Q: What does GGA-PBEsol give for trigonal ScIn3Al4N8 (space group #156)?
A: The calculated widest band gap in the vicinity of the Fermi level is 0.791 eV and the calculated E_gap (HOMO-LUMO) is 0.791 eV.

Task: estimate the HSE result for a neutral vacancy on the S sublattice (V_S) (site 1 of 3) in rhombohedral Mg2Zn3S3Te2 (space group #160) (calculated in a cell of 30 atoms).
Answer: average outward displacement of the defect's nearest neighbors -0.249 Å and maximum change in position of a host atom 0.690 Å

Q: What does GGA-PBEsol give for Nb substituting for Hf in HfRu2FeC (space group P2/m) (1 in 6)?
A: The substitution energy is 1.11 eV.

Q: What does r²SCAN give for the (100) surface of LaVNiP2 (space group I-4m2) (3.8 Å film)?
A: The ionisation energy is 3.94 eV.

Q: What does DFT-LDA give for a S atom occupying a Se lattice site (S_Se) (site 2 of 3) in trigonal HgZn5Se3Te3 (space group #156) (substitution level 1/12)?
A: The substitution energy is -0.26 eV.

Q: What does PET-MAD-S 1.6 (machine-learned potential) give for the (11-20) facet of rhombohedral BaSrPtSi (space group #160) (6.4 Å thick layer)?
A: The surface energy per unit area is 0.63 J/m².

Task: estimate the r2SCAN+rVV10 result for the (001) facet of orthorhombic zirconium pyrophosphate (space group #58) (8.2 Å thick layer).
Answer: ionisation energy 7.49 eV

Q: What does HSE give for the (010) facet of orthorhombic Mg2La3Au3Sn (space group #38) (6.5 Å thick layer) (remark: doubtful: it includes the strain energy of another functional's geometry)?
A: The surface energy per unit area is 1.09 J/m².

Task: estimate the PET-OMat-S (machine-learned potential) result for the (110) surface of Sc5RhGa4 (space group P4/mmm) (9.3 Å film).
Answer: surface energy per unit area 1.16 J/m²

Q: What does MVS give for the (110) facet of cubic K2NaIrH6 (space group #225) (8.5 Å thick layer)?
A: The calculated smallest direct gap is 3.005 eV.

Task: estimate the DD-RSH-CAM result for a Si atom occupying an Al lattice site (Si_Al) (4-fold site) in monoclinic MgInAlO4 (space group #8) (substitution level 1/4) (remark: doubtful).
Answer: total spin magnetic moment of the cell 0.500 μ_B and maximum local spin moment 0.067 μ_B

Task: estimate the rVV10 result for a neutral vacancy on the Se sublattice (V_Se) (site 2 of 3) in monoclinic Sn2Pt2S5Se3 (space group #6) (pure-element reservoirs, 24-atom supercell).
Answer: formation enthalpy 1.85 eV

Task: estimate the rSCAN result for a two-dimensional crystal of rhombohedral BiSbSeTe2 (space group #160) (number of layers: 3).
Answer: conduction-band effective mass 0.11 m_e

Q: What does DFT-LDA give for a neutral vacancy on the Ba sublattice (V_Ba) in orthorhombic BaCaCdSb2 (space group #36) (calculated in a cell of 30 atoms)?
A: The calculated widest band gap in the vicinity of the Fermi level is 0.288 eV and the calculated E_gap (HOMO-LUMO) is 0.000 eV.

Q: What does r²SCAN give for the (100) facet of tetragonal BaRuIrAs2 (space group #119) (6.1 Å thick layer)?
A: The nearest-neighbor distance averaged over all atoms is 2.593 Å, the distance between the top and bottom atomic planes of the slab is 4.558 Å and the shortest interatomic contact is 2.356 Å.

Q: What does r²SCAN give for the (10-10) facet of hexagonal CoNiGe (space group #189) (17.1 Å thick layer)?
A: The surface energy per unit area is 1.29 J/m².

Q: What does N12-SX give for SrP3 (space group C2/m)?
A: The calculated VBM–CBM gap is 0.40 eV.

Q: What does r²SCAN give for hexagonal VIr3 (space group #194)?
A: The lattice constant a is 5.425 Å, the c-axis length is 4.324 Å, the density ρ is 18.91 g/cm3, the nearest-neighbor distance averaged over all atoms is 2.665 Å and the shortest interatomic contact is 2.665 Å.

Q: What does GGA-PBEsol give for the (010) facet of monoclinic Sc6SbSe5 (space group #12) (5.8 Å thick layer)?
A: The density of states N(E) averaged over approximately EF ± 0.2 eV is 0.623 states/eV per atom.

Q: What does r²SCAN give for the (110) facet of tetragonal Fe3CoPt4 (space group #123) (9.5 Å thick layer)?
A: The net magnetic moment μ is 1.68 μB per atom.

Q: What does GGA-PBEsol give for the (100) surface of Cr3Rh4 (space group C2/m) (8.2 Å film) (remark: doubtful)?
A: The density of states N(E) averaged over approximately EF ± 0.2 eV is 1.197 states/eV per atom, the spin polarization around the Fermi energy is 7.05 % and the maximum local spin moment is 1.939 μ_B.

Task: estimate the vdW-DF2 result for hexagonal Ta2VFe3 (space group #194).
Answer: density of states N(E) averaged over approximately EF ± 0.4 eV 1.381 states/eV per atom, spin polarization around the Fermi energy -12.13 % and maximum local spin moment 1.066 μ_B

Q: What does PET-MAD-S 1.6 (machine-learned potential) give for neutral antisite Mg on the Pt sublattice (Mg_Pt) (next to 8 Mg and 6 Pt) in tetragonal Mg5IrPt4 (space group #123) (pure-element reservoirs, 40-atom supercell)?
A: The formation enthalpy is 1.70 eV.

Task: estimate the r2SCAN+rVV10 result for a Mn atom occupying a Ti lattice site (Mn_Ti) in rhombohedral Hf2Nb2TiC5 (space group #160) (substitution level 1/4).
Answer: substitution energy 2.99 eV

Q: What does AM05 give for a neutral vacancy on the Pd sublattice (V_Pd) (4-fold site) in tetragonal Y2Pd3AgAl4 (space group #115) (calculated in a cell of 30 atoms)?
A: The density of states N(E) averaged over approximately EF ± 0.4 eV is 0.621 states/eV per atom.

Q: What does PET-OMAD-S (machine-learned potential) give for monoclinic K2SCl6 (space group #12)?
A: The frequency of the lowest Γ-point optical mode (negative values denote imaginary frequencies) is 16.07 cm-1.

Q: What does GGA-PBEsol give for rhombohedral Mg3CdPdPtCu6 (space group #160)?
A: The formation energy from the elements is -0.27 eV/atom.

Task: estimate the DFT-LDA result for a Pb atom occupying an In lattice site (Pb_In) in rhombohedral Au5In (space group #155) (substitution level 1/4) (remark: doubtful).
Answer: density of states N(E) averaged over approximately EF ± 0.4 eV 0.340 states/eV per atom

Task: estimate the DFT-LDA result for Br substituting for O in cubic Sc2O3 (space group Ia-3) (1 in 24) (remark: doubtful: it includes the strain energy of another functional's geometry).
Answer: substitution energy 6.56 eV

Task: estimate the r2SCAN+D3(BJ) result for a Sb atom occupying a Sn lattice site (Sb_Sn) (site 2 of 4) in trigonal TaSn4S6Se4 (space group #156) (substitution level 1/12).
Answer: density of states N(E) averaged over approximately EF ± 0.4 eV 0.203 states/eV per atom

Task: estimate the r2SCAN+rVV10 result for the (100) surface of YScSb2 (space group Pmmn) (8.4 Å film).
Answer: surface energy per unit area 1.27 J/m²

Task: estimate the HSE result for the (110) facet of cubic lutetium polonide (space group #225) (10.9 Å thick layer).
Answer: E_vac − EF 3.35 eV